Simulation summary

a substrate-free Hf₀.₅Zr₀.₅O₂ film with a thickness of 8 cation layers, cut parallel to the (001) plane of the polar Pca21 crystal (polar axis c, Hf and Zr in alternate planes, in-plane lattice relaxed, with areas as cut, bare, faces named by its polarization as cut) was studied in HSE06 on r²SCAN+rVV10 geometries (remark: not checked against measurements; the film left that phase as it relaxed, and what it became depends on the search), where its excess energy per surface area (mean of both faces, relative to the crystal) equals 1.096 J/m² and its energy relative to the bulk monoclinic (P21/c) phase equals 293.2 meV per cation.